{"formula": "monoclinic HfO2", "case": "Cu_i–N_O center, charge -1, spin 1/2, on the O site with 4 Hf at a mean 2.20 Å, about C1 symmetry, nucleus: Hf with 7 O at 2.09 to 2.24 Å and 1 Cu at 2.72 Å, 2.72 Å from the atom with the most spin", "xc": "r2SCAN on HSE06 geometries", "remark": "this charge is never the stable one", "net unpaired spin inside the atomic Voronoi polyhedron [electrons]": 0.096}
{"formula": "3C-SiC", "sg": "F-43m, No. 216", "case": "V_Si–P_Si center, 3C polytype, charge 0, spin 3/2, about Cs symmetry, nucleus: Si with 4 C at 1.84 to 1.90 Å, 1.84 Å from the atom with the most spin", "xc": "r2SCAN on HSE06 geometries", "net unpaired spin inside the atomic Voronoi polyhedron [electrons]": 0.006}